At the PBEsol ΔSCF on r2SCAN+rVV10 geometries level, an O atom (in C5H7O2; bonded to C, and to 3 Mo of the surface; one of 2 alike) of reacted acetylacetone (enol) (split into C5H7O2 (on Mo) and H (on Mo)) on p(2×1)-O/Mo(110) (0.5 ML, threefold hollow) (at a coverage of 0.89/nm²) (remark: its lab check passed, but had no case like this; other products may be lower) shows an O 1s core-electron binding energy (CEBE) from E_F on a scale anchored to one measured line of 532.46 eV. According to LAK + Landauer transport, θ-CuAl2 symmetric tilt grain boundary (101)[010] with substitutional P on Al sites (4.34 at/nm² of solute) (remark: the same calculation in r2SCAN missed its lab check on pure metals' clean boundaries; a lower structure of the clean boundary exists; may not be converged) has a RA_doped − RA_clean of 0.525 fΩ m², a resistance-area product of 1.20 fΩ m², a mean electron reflectance of 53.5 % and a Landauer–Büttiker conductance per unit area of 0.4453 ×10¹⁵ S/m².